formula	space group	case	method	remark	energy of formation [eV]
tetragonal bismuth oxysulfide	I4/mmm, #139	neutral sulfur antisite on the bismuth site, 25-atom cell, μi = μi(pure element)	PW91	doubtful: it includes the strain energy of another functional's geometry	3.11
rock-salt thallium chloride	Fm3̄m, #225	neutral copper interstitial defect, 32-atom cell, Tl-rich growth conditions	GGA-PBE	doubtful: it includes the strain energy of another functional's geometry	2.13
WC-type NbN	P-6m2	neutral B interstitial, under -0.8% of biaxial strain in the (0001) plane, 36-atom cell, N-rich	r²SCAN	-	4.71
trigonal TaNbVN₃	P3m1, #156	neutral vanadium antisite on the tantalum site, 24-atom cell, μi = μi(pure element)	PET-OMat-S (machine-learned potential)	-	0.04
monoclinic Ge₁₃Si₃	Cm, #8	neutral lithium interstitial defect, 32-atom cell, Ge-rich growth conditions	GGA-PBE	doubtful	0.10
WMoSe2Te2	P3m1	neutral Te-on-Se antisite (site 1 of 4), 48-atom cell, from the pure elements	r²SCAN	doubtful: it includes the strain energy of another functional's geometry	0.78
trigonal ScIn₃Al₂N₆	P3m1, #156	neutral aluminum antisite on the indium site (site 3 of 3), 36-atom cell, μi = μi(pure element)	GGA-PBE	-	-3.16
ScAlN2	P4/mmm	neutral N vacancy (next to 2 Al and 4 Sc), 32-atom cell, from the pure elements	DFT-LDA	doubtful: it includes the strain energy of another functional's geometry	4.27